Formula; Symmetry; Theory; Surface energy [J/m2]
Cu3Ta7O19 (10-12); P63/m; r2SCAN; 1.35